| compound | symmetry | system | method | defect formation energy [eV] |
|---|---|---|---|---|
| NaLiC2 | C2 | neutral H interstitial, 24-atom cell, from the pure elements | MACE-MPA-0 (machine-learned potential) | 1.29 |